First-principles data

With RPBE + harmonic transition-state theory on rescaled rev-vdW-DF2 geometries and vibrations, we obtain for hydrogen ingress at the (111) face of molybdenum (1.9 H atoms/nm², from its most stable site up to 2.15 Å deep to that 2.15 to 4.3 Å deep, no tunneling) (remark: the same calculation in rev-vdW-DF2 missed its lab check) a common logarithm of the first-order rate constant (s⁻¹) at 200 °C of 10.9, a common logarithm of the first-order rate constant (s⁻¹) at 300 °C of 11.3 and a common logarithm of the first-order rate constant (s⁻¹) at 400 °C of 11.6.